Computed values

formula	space group	case	method	result
RuNi₂Pt₂Pd	P4/mmm	-	PBEsol+DMFT	largest lasting magnetic moment of any d shell in the paramagnetic regime 0.357 Bohr magnetons; largest instantaneous d-shell magnetic moment 1.613 Bohr magnetons; m*/m_band 1.783
MnCo7	Fm-3m	+2% biaxial strain in the (001) plane	PBEsol+DMFT	largest lasting magnetic moment of any d shell in the paramagnetic regime 2.346 Bohr magnetons; largest instantaneous d-shell magnetic moment 2.907 Bohr magnetons
Ti₅Ga	Cmmm	on the lattice of Ti5Sn	PBEsol+DMFT	largest lasting magnetic moment of any d shell in the paramagnetic regime 0.348 Bohr magnetons; largest instantaneous d-shell magnetic moment 1.689 Bohr magnetons; m*/m_band 1.282
CoZn₆Pd	P4/mmm	at 10 GPa	PBEsol+DMFT	largest lasting magnetic moment of any d shell in the paramagnetic regime 0.232 Bohr magnetons; largest instantaneous d-shell magnetic moment 1.280 Bohr magnetons; m*/m_band 1.266